Calculated properties

Q: What does r²SCAN+rVV10 give for the reaction F* + H* → HF(g) (recombinative desorption) at neighbouring atoms of two dimers in one row (Ge-F and Sn-H) on Ge(001) 2×1 surface without co-adsorbates (2.56 nm² supercell)?
A: The R(F-H) in the transition-state geometry, new bond is 1.33 angstrom, the TS bond length of the Sn–H bond that is cleaved is 1.93 angstrom, the TS bond length of the Ge–F bond that is cleaved is 1.97 angstrom and the lower bound on the imaginary mode frequency at the first-order saddle point is 1065 cm^-1.